1. 4H-silicon carbide, nearest-neighbor Sc_Si–Al_Si pair, lowest formation energy configuration for each q: HSE06 (remark: the pair may not be bound; not checked against measurements) change in formation energy at a hydrostatic volume change of -1.5% (charge -2, Fermi level at the valence band top) 304 meV, change in formation energy at a hydrostatic volume change of +1.5% (charge -2, Fermi level at the valence band top) -300 meV, change in formation energy at -2% biaxial strain in the (001) plane (charge -2, Fermi level at the valence band top) 666 meV, change in formation energy at +2% biaxial strain in the (001) plane (charge -2, Fermi level at the valence band top) -1032 meV, change in formation energy at -1% strain under uniaxial stress along [100] in the most favourable orientation (charge -2, Fermi level at the valence band top) 25 meV, change in formation energy at +1% strain under uniaxial stress along [100] in the most favourable orientation (charge -2, Fermi level at the valence band top) -245 meV
2. α-gallium nitride, nearest-neighbor Liᵢ–P_N pair, lowest formation energy configuration for each q: HSE06 (remark: not checked against measurements) change in formation energy at a hydrostatic volume change of -1.5% (charge +1, Fermi level at the valence band top) 356 meV, change in formation energy at a hydrostatic volume change of +1.5% (charge +1, Fermi level at the valence band top) -346 meV, change in formation energy at -2% biaxial strain in the (001) plane (charge +1, Fermi level at the valence band top) 783 meV, change in formation energy at +2% biaxial strain in the (001) plane (charge +1, Fermi level at the valence band top) -593 meV, change in formation energy at -1% strain under uniaxial stress along [100] in the most favourable orientation (charge +1, Fermi level at the valence band top) 164 meV, change in formation energy at +1% strain under uniaxial stress along [100] in the most favourable orientation (charge +1, Fermi level at the valence band top) -94 meV